DFT results

Within r2SCAN+rVV10, a slab model of the orthorhombic Pca21 Hf₀.₅Zr₀.₅O₂ (101) surface (free-standing, 5 cation layers) (polar axis c, Hf and Zr in alternate planes, bare) (remark: not checked against measurements; it may have no barrier to the lower form; only metastable; the k-mesh can miss a band edge) is found to have an electron affinity (EA) based on the bulk conduction band edge, on the face with positive polarisation charge of 1.74 eV and a depth of the bulk conduction band minimum below the vacuum level of the negative polar face of 2.77 eV. an unsupported 5-cation-layer HfO₂ (1̄11) slab cleaved from the monoclinic P21/c phase (with 1 HCl taken up on each face per 44 Å² cell) was studied in one-shot HSE06 on r2SCAN+rVV10 orbitals and geometries (remark: not checked against measurements; sensitive to the arrangement of H; the k-mesh can miss a band edge), where its E_vac − E_CBM(bulk) averaged over both faces equals 2.38 eV. Within r2SCAN+rVV10, an unsupported 8-cation-layer ZrO₂ (110) slab cleaved from the monoclinic P21/c phase (with 2 × (O replaced by 2 F) on each face per 39 Å² cell) (remark: not checked against measurements; the k-mesh can miss a band edge) is found to have an E_vac − E_CBM(bulk) averaged over both faces of 5.51 eV.